Computed values

When Zn2PH in P-6m2 is calculated with r²SCAN, the a-axis length is 3.988 Å, the unit cell dimension c is 4.650 Å, the volumetric mass density is 4.220 g/cm^3, the average nearest-neighbor distance is 2.302 Å, the distance from phosphorus to the closest atom in its first coordination shell is 2.302 Å and the distance from phosphorus to the furthest atom in its first coordination sphere is 2.325 Å.
We ran r²SCAN on KScCuO3 in Imm2 and found that its formation energy per atom is -1.95 eV per atom.
When FeMoPSb in P3m1 is calculated with WC, the magnetization M is 0.27 μB/atom.
When BaTe2 in I4/mcm ((001)-plane biaxial strain: +2%) is calculated with GGA-PBE (remark: without LO-TO splitting), the maximum zone-center phonon frequency (no LO-TO splitting) is 165 1/cm.
When TaSiC2 in P63mc is calculated with SCAN, the density of electronic states g(E) within roughly 0.2 eV on either side of the Fermi level is 0.322 states/eV per atom.
When MoTiN2 in P4/mmm is calculated with LAK, the density of electronic states g(E) within roughly 0.2 eV on either side of the Fermi level is 0.566 states/eV per atom and the ⟨vF⟩ is 5.536 10⁵ m/s.
We ran DFT-LDA on SiSSe in P3m1 and found that its formation energy per atom is -0.52 eV per atom.
When Cr3TaNb2C6 in P-6 is calculated with PET-OMat-S (machine-learned potential), the compression modulus is 260 GPa.
We ran HSE06@PBE on LiLaW2Se8 in I-4 and found that its calculated band gap Eg is 1.17 eV.
We ran MACE-MPA-0 (machine-learned potential) on La2CoCuSb4 in P-4m2 ((001) in-plane biaxial strain of +1.5%, no out-of-plane cell relaxation) and found that its strain-induced change in total energy is 5.215 meV/atom and its mean in-plane stress σ∥ (positive = tensile) is 2.168 GPa.
We ran revTPSS on Hf3Nb3C2N4 in Cm (remark: doubtful: it includes the strain energy of another functional's geometry) and found that its total energy with respect to the C2/m configuration with 50% unlike-atom pairs is -2.931 meV/atom.
We ran r²SCAN on Ti2NbGe6 in C222 ((010)-plane biaxial strain: -2%) and found that its a-axis length is 4.844 Å, its length of lattice vector b is 8.625 Å, its unit cell dimension c is 6.635 Å, its volumetric mass density is 7.481 g/cm^3, its average nearest-neighbor distance is 2.621 Å and its distance from germanium to the closest atom in its first coordination shell is 2.613 Å.
When MgCu2-type LuAl2 is calculated with r²SCAN, the lowest optical-branch frequency at the BZ center (negative for an imaginary mode) is 126.3 1/cm.
When ordered Sc0.4In0.2Al0.4N in R-3m ((0001)-plane biaxial strain: +4.5%) is calculated with GGA-PBEsol, the CBM effective mass is 0.44 mₑ.
When 27R-SiC in R3m (-1% uniaxial strain parallel to [1-100]) is calculated with DFT-LDA, the calculated band gap Eg is 1.91 eV. When unstrained SiC (4H, P63mc) is measured, the band gap is 3.26 eV (300 K).
When GeTeO4 in Cmmm is calculated with PET-OMat-S (machine-learned potential), the atomic volume is 12.3 Å³ per atom.